First-principles data

Crystal, Symmetry, Case, Theory, Remark, Surface energy γ [J/m2], lab value
NiAs-type vanadium phosphide(10-10) slab, -, 13.4 Å film, DFT (r2SCAN), -, 1.75, -
BaAu2PbO4, C2/m, "(010) surface, 3.8 Å film", SevenNet-l3i5 (machine-learned potential), -, 0.29, -
ordered CdS0.5Se0.5(100) slab, Pmn21, 8.4 Å film, rVV10, doubtful: it includes the strain energy of another functional's geometry, 0.48, -
rock-salt yttrium antimonide(001) slab, -, 9.2 Å film, DFT (PBEsol), -, 0.65, -
Ca2F6Pb(10-10) slab, P-3m1, 13.7 Å film, PET-MAD-S 1.6+D3(BJ) (machine-learned potential), -, 0.83, -
face-centered cubic lithium metal(001) slab, -, 6.5 Å film, revPBE, -, 0.44, -
Ni2InSb, Pmn21, "(100) surface, 7.6 Å film", DFT (PBEsol), -, 1.25, -
Si2TiV(100) slab, Immm, 6.8 Å film, DFT (PBE), doubtful: it includes the strain energy of another functional's geometry, 1.75, -
TaVP2, Imm2, "(010) surface, 8.2 Å film", PET-OMat-S (machine-learned potential), -, 2.54, -
beta-CuPd(110) slab, -, 10.5 Å film, DFT (PBEsol), -, 1.76, -
Au2CdHfSn2(11-20) slab, R3m, 9.2 Å film, DFT (PBE), -, 0.90, -
ordered Ta0.5Nb0.5N(11-20) slab, P-6m2, 4.5 Å film, DFT (PBE), -, 2.41, -
Cu6Ni(100) slab, C2/m, 8.4 Å film, SevenNet-l3i5 (machine-learned potential), -, 1.52, -
NaCl-type scandium bismuthide(001) slab, -, 12.0 Å film, DFT (PBEsol), -, 0.57, -
PdNiSi2, Pmmn, "(010) surface, 8.2 Å film", DFT (PBEsol), -, 1.55, -
tantala (Ta2O5), Cmmm, "(010) surface, 13.1 Å film", DFT (PBEsol), doubtful: it includes the strain energy of another functional's geometry, 0.78, -
AuBiO3(010) slab, Ama2, 19.8 Å film, DFT (PBEsol), -, 0.61, -
InGaAlAs3, P63mc, "(10-10) surface, 10.6 Å film", DFT (r2SCAN), -, 0.57, -
NbO4Ti(100) slab, I-4m2, 5.9 Å film, CHGNet 0.3.0 (machine-learned potential), -, 0.46, -
zinc germanium nitride (ZnGeN2), R-3m, "(10-10) surface, 4.3 Å film", DFT-LDA, doubtful: it includes the strain energy of another functional's geometry, 2.09, -
CrB-type calcium monosilicide(001) slab, -, 3.9 Å film, DFT (PBEsol), -, 0.96, -
titanium monosilicide (TiSi), Cmmm, "(010) surface, 12.3 Å film", MACE-MPA-0 (machine-learned potential), -, 1.22, -
titanium dioxide-B(100) slab, -, 11.8 Å film, SevenNet-l3i5 (machine-learned potential), -, 0.69, "TiO2 (rutile, P42/mnm): mean surface energy = 2.2 J/m² (anhydrous surface)"
Ta2VC3, I4/mmm, "(110) surface, 8.7 Å film", PET-OMat-S (machine-learned potential), -, 1.13, -
half-Heusler BiLuPt(110) slab, -, 6.9 Å film, DFT-LDA, -, 1.32, -
Al4TaTi(010) slab, Amm2, 3.9 Å film, DFT (PBE), doubtful: it includes the strain energy of another functional's geometry, 1.80, -
Ce2Cu3Zn(010) slab, Cm, 4.4 Å film, MACE-MPA-0 (machine-learned potential), -, 1.08, -
Ta2Si, I4/mcm, "(101) surface, 9.8 Å film", PET-OMat-S (machine-learned potential), -, 2.52, -
Al2CS, P3m1, "(11-20) surface, 6.9 Å film", DFT (PBEsol), -, 1.23, -
MgO, Fm-3m, "(110) surface, 17.9 Å film", DFT-LDA, -, 2.72, "MgO (Fm-3m): mean surface energy = 1 J/m² (298 K, in vacuum)"
TaNbP2, Cm, "(010) surface, 6.6 Å film", PET-OMat-S (machine-learned potential), -, 2.57, -
GaAl2P3, P3m1, "(11-20) surface, 7.7 Å film", DFT (r2SCAN), doubtful: it includes the strain energy of another functional's geometry, 0.98, -